First-principles data

r2SCAN+rVV10 predicts that LiCsBr2 in P4/nmm (remark: without LO-TO splitting) has a top zone-centre optical mode of 358 cm⁻¹. r2SCAN predicts that uranyl dichloride in Pnma (remark: without LO-TO splitting) has a top zone-centre optical mode of 962 cm⁻¹. r2SCAN gives DyMoO4Cl in C2/m (remark: without LO-TO splitting) a top zone-centre optical mode of 970 cm⁻¹. r2SCAN gives CaPdC2O6 in R-3 (remark: without LO-TO splitting) a top zone-centre optical mode of 1428 cm⁻¹. r2SCAN+U predicts that K2CrCl5·H2O in Pnma (remark: without LO-TO splitting) has a top zone-centre optical mode of 3466 cm⁻¹. r2SCAN+rVV10 predicts that double perovskite SmNaCs2Cl6 (remark: has imaginary modes; without LO-TO splitting) has a top zone-centre optical mode of 295 cm⁻¹. r2SCAN gives lanthanum zirconium oxide in C2/m (remark: without LO-TO splitting) a top zone-centre optical mode of 776 cm⁻¹. r2SCAN gives ZrYN2 in R-3m (remark: without LO-TO splitting) a top zone-centre optical mode of 542 cm⁻¹. r2SCAN predicts that B11 AuTi (remark: without LO-TO splitting) has a top zone-centre optical mode of 287 cm⁻¹. r2SCAN predicts that PdSr2O3 in Immm (remark: has imaginary modes; without LO-TO splitting) has a top zone-centre optical mode of 624 cm⁻¹. r2SCAN gives cobalt(II) dicyanamide in Pnnm (remark: without LO-TO splitting) a top zone-centre optical mode of 2332 cm⁻¹. r2SCAN+U predicts that Ti4Ca4O11 in P1 (remark: without LO-TO splitting) has a top zone-centre optical mode of 782 cm⁻¹. r2SCAN gives BaTiGe3O9 in P-6c2 (remark: without LO-TO splitting) a top zone-centre optical mode of 934 cm⁻¹. r2SCAN predicts that NaTiO5As in P21/c (remark: without LO-TO splitting) has a top zone-centre optical mode of 950 cm⁻¹. r2SCAN gives Zn6Mo in Fm-3m (remark: without LO-TO splitting) a top zone-centre optical mode of 252 cm⁻¹. r2SCAN+rVV10 predicts that Mo2SeS3 in P3m1 (remark: without LO-TO splitting) has a top zone-centre optical mode of 466 cm⁻¹. r2SCAN predicts that LaSr2SbO6 in Pn-3 (remark: has imaginary modes; without LO-TO splitting) has a top zone-centre optical mode of 726 cm⁻¹. r2SCAN+U+rVV10 gives In2CrF5 in P-1 (remark: without LO-TO splitting) a top zone-centre optical mode of 554 cm⁻¹. r2SCAN+rVV10 gives Zr2Sb2S7 in Imm2 (remark: has imaginary modes; without LO-TO splitting) a top zone-centre optical mode of 380 cm⁻¹. r2SCAN+U gives Fe2Ba3Ge4O14 in C2 (remark: without LO-TO splitting) a top zone-centre optical mode of 829 cm⁻¹. r2SCAN predicts that TaInSr2O6 in P21/c (remark: without LO-TO splitting) has a top zone-centre optical mode of 813 cm⁻¹. r2SCAN gives SnAgTeS4 in Imma (remark: has imaginary modes; without LO-TO splitting) a top zone-centre optical mode of 290 cm⁻¹. r2SCAN gives Ag6GeO8Se in I41/amd (remark: without LO-TO splitting) a top zone-centre optical mode of 855 cm⁻¹. r2SCAN predicts that TiNaCsF6 in Pbcm (remark: without LO-TO splitting) has a top zone-centre optical mode of 628 cm⁻¹. r2SCAN predicts that KB21H18 in C2 (remark: without LO-TO splitting) has a top zone-centre optical mode of 2754 cm⁻¹. r2SCAN+U gives MnMg2AsO6 in P1 (remark: without LO-TO splitting) a top zone-centre optical mode of 729 cm⁻¹. r2SCAN gives triclinic dimagnesium diborate (remark: without LO-TO splitting) a top zone-centre optical mode of 1496 cm⁻¹. r2SCAN gives MgIn2O4 in Imma (remark: without LO-TO splitting) a top zone-centre optical mode of 666 cm⁻¹. r2SCAN predicts that Al5P3Se3 in Pmm2 (remark: without LO-TO splitting) has a top zone-centre optical mode of 460 cm⁻¹. r2SCAN predicts that HgCu2SiTeS3 in Cm (remark: without LO-TO splitting) has a top zone-centre optical mode of 481 cm⁻¹. r2SCAN+U predicts that Ba2CrTaO6 in P63/mmc (remark: without LO-TO splitting) has a top zone-centre optical mode of 837 cm⁻¹. r2SCAN predicts that Fe4Al in I4/m (remark: has imaginary modes; without LO-TO splitting) has a top zone-centre optical mode of 357 cm⁻¹.